crystal  space group  case  theory  work function [eV]
Ti3C2P  P6_3/mmc  (0001) facet  r²SCAN  4.96
LaPt3Al2  P6/mmm  (20-21) facet  r²SCAN  3.81
Mg3Au6Zn  P21/m  (31-1) surface  r²SCAN  4.38
α-Co2Si  -  (210) facet  r²SCAN  4.81